Simulation summary

| formula | system | theory | remark | vibrational frequency in the harmonic approximation [cm⁻¹] |
|---|---|---|---|---|
| bare Ru(0001) | band of the C-C stretch of CH bonded to two C and Co (the lower in wavenumber of 2 such; one mode per cell) at the reacting site after the step CoCp(CO)2 → Co(C5H5)(CO)* + CO*, 1.0 nm² cell | DFT-PBEsol | such values missed their lab check in r2SCAN+rVV10; the product may have lower forms | 1117 |